Calculated properties

| compound | system | theory | remark | molecular adsorption energy (negative if bound) [eV] |
|---|---|---|---|---|
| a-SiO2 with an OH site density of 4.1 sites/nm² | Mo(CO)6 adsorbed on a full inhibitor layer of bis(dimethylamino)dimethylsilane (bound by SiMe2(NMe2)2 + H* → SiC4H12N* + C2H7N; 2.1 per nm²), 1.45 nm² cell | ωB97M-V//r2SCAN+rVV10 | not checked against measurements; one patch of a glass that a learned potential made; the slab has a lower form | -0.61 |